{"formula": "ThCr2Si2-type SrCo₂Si₂ (001)", "case": "Si-terminated, with 2 Co beneath", "xc": "r2SCAN", "vacuum work function [eV]": 4.80}
{"formula": "BaAg₂As₂ (101)", "sg": "I4/mmm, #139", "case": "As-terminated, with Ag beneath", "xc": "r2SCAN", "vacuum work function [eV]": 4.67}